Calculated properties

- the gas-phase reaction SiF3(O2CH) → SiHF3 + CO2: PBE0-D3(BJ) (remark: not checked against measurements) reaction enthalpy change, ΔH_rxn (298 K) 62.3 kJ/mol, reaction entropy at 298 K and 1 bar 136 J/(mol K)
- gas-phase reaction Co(iPr-amd)2 → CoH(iPr-amd) + CH3CH(CH3)NC(CH3)NC(CH3)CH3, iPr-amd: N,N'-diisopropylacetamidinate: RPBE//PBE0-D3(BJ) (remark: not checked against measurements) molar enthalpy of reaction at 298 K 170.0 kJ/mol